According to r2SCAN, the (111) surface of L12 PtNi3 [Pm-3m] (4.2 Å film) has a DOS within ~0.2 eV of EF of 1.095 states/eV per atom, a DOS spin polarization near EF of -66.80 %, a maximum site-projected spin moment of 0.977 Bohr magnetons and an orbital magnetic moment μL of the most magnetic species of 0.040 Bohr magnetons.
At the PBEsol level, the (100) surface plane of YIrPtSi2 (yttrium iridium platinum silicide) [P4/nmm, #129] (film thickness 10.2 Å) shows a DOS within ~0.2 eV of EF of 0.505 states/eV per atom.
At the HSE06 level, the (110) surface plane of HfCoNiIn intermetallic [F-43m, #216] (film thickness 4.4 Å) shows a DOS within ~0.2 eV of EF of 0.523 states/eV per atom, a DOS spin polarization near EF of -36.30 % and a maximum site-projected spin moment of 1.588 Bohr magnetons.
At the N12 level, the (100) surface plane of CuAl11 intermetallic [C2/m, #12] (film thickness 7.2 Å) shows a DOS within ~0.2 eV of EF of 0.443 states/eV per atom.
According to PBEsol, a (10-10) film of TaMoFe4 (about 8 Å thick) has a DOS within ~0.2 eV of EF of 1.390 states/eV per atom, a DOS spin polarization near EF of -9.37 % and a maximum site-projected spin moment of 2.226 Bohr magnetons.
At the r2SCAN level, the (001) surface plane of PtCu4 intermetallic [I4/m, #87] (film thickness 3.7 Å) shows a DOS within ~0.2 eV of EF of 0.332 states/eV per atom.
At the BEEF-vdW level, the (001) surface of Zr2RhNi6 [C2/m] (6.0 Å film) shows a DOS within ~0.2 eV of EF of 1.604 states/eV per atom.
At the r²SCAN+SOC level, the (110) surface plane of Zr5MoRh4 intermetallic [P4/mmm, #123] (film thickness 7.0 Å) shows a DOS within ~0.2 eV of EF of 0.769 states/eV per atom.
According to PBEsol, the (10-11) surface plane of Y3Pd3Ag2 intermetallic [P63/mcm, #193] (film thickness 6.6 Å) has a DOS within ~0.2 eV of EF of 0.625 states/eV per atom.
According to PBEsol, a (110)-oriented film of WTiO4 (tungsten titanium oxide) (film thickness ca. 7 Å, Miller indices {100} referred to the underlying tetragonal lattice) has a DOS within ~0.2 eV of EF of 0.335 states/eV per atom.
At the HISS level, the (110) surface of MnPd4Cu4 [I4/mmm] (11.1 Å film) shows a DOS within ~0.2 eV of EF of 0.224 states/eV per atom, a DOS spin polarization near EF of -10.64 % and a maximum site-projected spin moment of 4.357 Bohr magnetons.
According to r²SCAN+SOC, the (11-20) surface plane of BaMgPdAl intermetallic [R3m, #160] (film thickness 6.7 Å) has a DOS within ~0.2 eV of EF of 0.831 states/eV per atom.